double perovskite Ba2ScNbO6
functional: SevenNet-0 (machine-learned potential)
mean atomic volume: 14.5 Å³ per atom

tetragonal Ba2HfCrO6 in P4/mmm
functional: PBE
N(E) within ~0.2 eV of E_F: 0.386 states/eV per atom
spin polarisation near the Fermi level: 100 %
maximum local spin moment: 1.945 μB